dried amorphous SiO<sub>2</sub> surface with strained, exposed Si and a free OH density of 1.4 nm⁻², C atom (in CH3O; bonded to 3 H and O) of reacted Hf(OMe)4 (split into C3H9HfO3 (on O and Si) and CH3O (on Si)), coverage 0.69 per nm² by PBEsol ΔSCF on r2SCAN+rVV10 geometries (remark: not checked against measurements; one small patch, and a learned potential made the glass; the surface is metastable, as it has a lower form; other products may be lower) -> C 1s binding energy shift relative to C bonded to 3 H and O in gas-phase Hf(OMe)4 -0.12 eV